Simulation summary

A C atom (in C5HF6O2, which has no bond to the surface; bonded to O and 2 C; one of 2 alike) of reacted hexafluoroacetylacetone (enol) (split into C5HF6O2 (with no bond to the surface) and H (on N)) on NH₂/NH-terminated a-Si₃N₄ (4.3 NH₂ nm⁻², 4.3 NH nm⁻²) (areal coverage of 0.86 per square nanometer) was studied in r²SCAN on r²SCAN+rVV10 geometries (remark: one small patch, and a learned potential made the glass; the surface is metastable, as it has a lower form; other products may be lower; less sure, as electrons probably drifted into a level that the hole pulls down), where its Bader charge of C (with the core hole, counting its charge) equals -0.20 e and its adsorbate's gain of Bader electrons with the core hole (which overstates the charge transfer) equals 0.10.

The reaction MoO2Cl2 → MoO2Cl2* (between the inhibitors) at a full inhibitor layer of ethanol (bound by EtOH → C2H5O* + ½ H2; 5.7 per nm²), less one molecule per cell, on bare Ru(0001) (1.57 nm² cell, gas at 10 Pa) was studied in transition-state theory on rev-vdW-DF2//r²SCAN+rVV10 (remark: not checked against measurements; from a constrained structure, not a true saddle; the adsorbed precursor is ionized, so this holds only at about one per cell; the inhibitors move aside, over an unknown barrier; the top may be a constrained point on the way into the layer; with estimated vibrations), where its log10 of the rate constant of the reaction from the adsorbed state in s⁻¹ (400 °C) equals 11.6.

Within harmonic transition-state theory on optB88-vdW//rev-vdW-DF2, the reaction Mo(C6H6)(CO)3* → Mo(cyclo[CCHCHCHCHCH])(CO)3* + H* on Mo(110) precovered with 11.4 O per nm² (simulation cell of 1.75 nm² in the surface plane) (remark: the same calculation in rev-vdW-DF2 missed its lab check on clean surfaces' barriers; the layer rearranges into a higher form than its reference, and a lower one may exist; the layer has a lower arrangement that the search missed) is found to have a log10 of the forward rate constant in s⁻¹ (200 °C) of -5.2, a log10 of the forward rate constant in s⁻¹ (300 °C) of -1.9 and a log10 of the forward rate constant in s⁻¹ (400 °C) of 0.4.

Within TASK on r²SCAN geometries, Zr-doped ZnO (P63mc, 1.39% of Zn sites substituted, 5.9×10²⁰ cm⁻³) (neutral dopants in a periodic supercell, undoped r2SCAN lattice parameters, without SOC) (remark: the same calculation in HSE06 missed its lab check) is found to have a theoretical change in the band gap (undoped host with as many electrons in jellium) of -0.061 eV, a rise of the absorption edge (undoped host with as many electrons in jellium) of 1.230 eV, an optical effective mass (undoped host with as many electrons in jellium) of 0.458 m_e and a unscreened plasma energy (undoped host with as many electrons in jellium) of 1.88 eV.

The removal of one surface atom as SiCl(g) on initially clean Si(100)-p(2×2) with buckled dimers after adsorption of 1.7 HCl molecules per nm² (lateral cell area of 1.18 nm²) was studied in r²SCAN+rVV10 (remark: not checked against measurements; an upper bound), where its removal energy (at the easiest site found, with any ligands taken from the surface) equals 6.01 eV.

Within rev-vdW-DF2, the reaction NiCp(NO)* → Ni(Cp)* + NO* on Ni-terminated δ-Ni2Si(100) (axes b < a < c) (remark: this method puts whole depositions too far uphill) is found to have a reaction energy (each species adsorbed separately) of 0.00 eV.

a 3-layer stack of WSe2 in AbA BcB CaC stacking (sites lettered from the bottom, anions in capitals) was studied in optB86b-vdW (remark: not checked against measurements), where its lattice constant (fixed at the lone layer's) equals 3.297 Å, its interlayer binding energy (per interface) equals 24.75 meV/Å², its electrostatic potential step (vacuum above minus below) equals -101.4 mV and its out-of-plane 2D polarization (positive upward) equals -0.898 pC/m.

Within CCSD(T)//ωB97X-D3(BJ), the gas-phase reaction e + Ti(NH₃) → NH₃⁺ + Ti + 2e (remark: not checked against measurements; a ground state's spin is unsure) is found to have a thermochemical threshold energy at 0 K of 10.77 eV.

An O atom (bonded to 4 Hf at 2.11 to 2.33 Å; 1.9 Å into the amorphous HfO2 from the SiO2/HfO2 interface nearest the channel's upper face) in a stack of HfO₂ on Si(001) with an interfacial SiO₂ layer was studied in HSE06 (remark: one small model of the interface), where its intrinsic-atomic-orbital (IAO) charge of O (ground state) equals -0.81 e.

Within DD-RSH-CAM, a substitutional Pt impurity at the Ta site (Pt_Ta) in B-tantalum pentoxide (remark: spin-orbit coupling matters here, and is left out; less sure for a partly filled d or f shell) is found to have a transition level above valence band (0/-1) of 2.25 eV, a transition level below conduction band (0/-1) of 3.40 eV, a transition level above valence band (-1/-2) of 4.04 eV, a transition level below conduction band (-1/-2) of 1.62 eV, a transition level above valence band (-2/-3) of 4.33 eV and a transition level below conduction band (-2/-3) of 1.32 eV.

Within r²SCAN, an O atom (bonded to 2 In, 1 Ga and 1 Zn at 1.92 to 2.30 Å) in amorphous In-Ga-Zn-O (In:Ga:Zn = 4:2:3) (pristine, quenched model 4) (remark: such values missed their lab check; a learned potential made the glass) is found to have a quadrupole coupling C_Q of ¹⁷O of 1.94 MHz and a field-gradient asymmetry η of 0.46.

SiCl₃F on the mixed cobalt/silicon-terminated CoSi (100) surface was studied in rev-vdW-DF2 (remark: this method missed its lab check on binding energies), where its harmonic free energy of adsorption at 10 Pa (200 °C) equals 0.65 eV, its harmonic free energy of adsorption at 10 Pa (300 °C) equals 0.89 eV and its harmonic free energy of adsorption at 10 Pa (400 °C) equals 1.14 eV.

The Ge-vacancy pair (Ge_Ga–V_Ga) in wurtzite gallium nitride (charge -1, spin 1/2, about Cs symmetry, nucleus: Ga with 4 N at 1.95 to 1.96 Å, 2.94 Å from the atom with the most spin) was studied in r²SCAN on HSE06 geometries (remark: the isotropic part lacks core polarization; in a test radical the isotropic part was over 25% off the all-electron value), where its isotropic ⁶⁹Ga hyperfine coupling a equals -7.05 MHz and its axial ⁶⁹Ga hyperfine coupling b (A∥ = a + 2b) equals 0.20 MHz.

Within r²SCAN, an O atom (bonded to 1 In, 2 Ga and 1 Zn; to 1 In, 1 Ga and 1 Zn without the defect; 2.77 Å from the defect) at interstitial H (charge -1; as a hydroxyl; nearest metals Zn at 2.5 Å, Zn at 2.6 Å, Ga at 2.7 Å, Zn at 2.8 Å and Ga at 3.2 Å) in amorphous InGaZnO4 (cooled at 3 K/ps) (remark: not checked against measurements; a learned potential made the glass; metals trap two of the electrons, and in HSE06 such forms are almost never as stable as charge +1; includes a lasting rearrangement of the glass; without the cell's charged background, about 0.2 eV higher per unit of positive charge; with the core hole its sign may differ) is found to have an initial-state O 1s binding-energy shift (relative to its element's mean in the defect-free film) of 0.72 eV and an initial-state O 1s binding-energy shift (relative to the same atom without the defect) of 0.72 eV.

Within RPBE ΔSCF on r²SCAN+rVV10 geometries, an S atom (bonded to H and C, and to Cu of the surface) of intact adsorbed EtSH on clean (111) surface of copper (areal coverage of 1.14 per square nanometer) (remark: its lab check passed, but had no case like this) is found to have a core-level S 2p3/2 binding energy (from the Fermi level, calibrated to one measured line) of 163.60 eV.

Ti-doped polar orthorhombic ZrO₂ (Pca2₁) with Ti on 12.5% of cation sites ((001) film, -2% biaxial strain, one Zr₂₈Ti₄O₆₄ SQS) was studied in r²SCAN+rVV10, where its volume per cation site equals 32.39 Å³, its mean polar displacement of the anions from their fluorite sites equals 0.305 Å and its mean in-plane stress (positive if tensile) equals -8.8 GPa.

Within r²SCAN+rVV10, α-PbO2-type TiO2 with 4 Si for Ti in 8 formula units (one quasi-random cell, stress-free, space group P1) (remark: not checked against measurements; the α-PbO2-type cell's phonons weren't tested) is found to have a shortest lattice constant of 4.327 Å, a middle lattice constant of 4.672 Å, a longest lattice constant of 5.245 Å, a volume per formula unit of 26.50 Å³ and a largest displacement from an ideal site of 0.21 Å.

a coherently strained Ti film on clean W-terminated WC(0001) (3 atomic layers) was studied in r²SCAN+rVV10, where its work function equals 4.14 eV, its shortest distance from the first layer to substrate W equals 2.76 Å, its magnitude of the top layer's Hirshfeld spin moment per atom equals 1.29 μB and its top layer's d-band centre relative to the Fermi level equals 1.20 eV.

PH₂/Rh(111) was studied in r²SCAN+rVV10//rev-vdW-DF2 (remark: the same calculation in rev-vdW-DF2 missed its lab check; some starts fell apart, so it may be short-lived; the slab's lower magnetic state isn't used), where its formation energy (against PH3(g) and H2(g)) equals -2.28 eV.

AlH3(N(CH3)3) adsorbed on Ir(111) precovered with 11.6 Al per nm² (simulation cell of 1.03 nm² in the surface plane) was studied in rev-vdW-DF2 (remark: this method missed its lab check on clean surfaces; the surface itself rearranges; an adsorbed state may be short-lived; the search may have missed a lower arrangement of the layer), where its adsorption energy (negative if bound) equals -1.39 eV.

Within PBEsol on rescaled r²SCAN geometries, the V_Al–O complex in Ni₃Al (trinickel aluminide) (Pm3̄m) (remark: not checked against measurements; run without spin, though r2SCAN would give the crystal moments) is found to have a log10 of the vacancies per host atom needed to trap half of the O (100 °C) of -16.0, a log10 of the vacancies per host atom needed to trap half of the O (400 °C) of -9.3 and a log10 of the vacancies per host atom needed to trap half of the O (800 °C) of -6.1.

Ru on Li's site in ferroelectric LiNbO3 (R3c) was studied in r²SCAN with HSE06 band edges (remark: less sure for a partly filled d or f shell; the host's gap is unsure), where its transition level above valence band (+3/+2) equals 2.67 eV, its transition level below conduction band (+3/+2) equals 2.36 eV, its transition level above valence band (+2/+1) equals 2.93 eV and its transition level below conduction band (+2/+1) equals 2.10 eV.

the aqueous equilibrium [NbOCl(OH)2(H2O)2] ⇌ [NbOCl(OH)3(H2O)]⁻ + H⁺ was studied in ωB97M-V/SMD//B3LYP-D4 with no outer waters and a literature proton hydration energy (remark: this method missed its lab check; the method's mean absolute error on like measurements is 4.1 log units), where its pKa at 25 °C equals 2.8 and its standard Gibbs energy of reaction at 25 °C equals 15.8 kJ/mol.

Within r²SCAN + Boltzmann transport with electron-phonon scattering, L12 scandium trialuminide (remark: this method missed its lab check) is found to have a phonon-limited resistivity at 295 K of 6.12 μΩ cm and an electron mean free path at 295 K, as ρλ over the phonon-limited resistivity of 21.5 nm.